Calculated properties

With ωB97X-D3(BJ), we obtain for gaseous SeS2 (name: selenium disulfide) an E_ZPE of 0.075 eV. With ωB97X-D3(BJ), we obtain for gaseous Ir(OAc)⁻ (doublet, rearranged, anion of: (acetato)iridium) (remark: a ground state's spin is unsure) an E_ZPE of 1.379 eV, a min. harmonic vib. freq. of 48 cm⁻¹ and a highest ν_harm of 3154 cm⁻¹.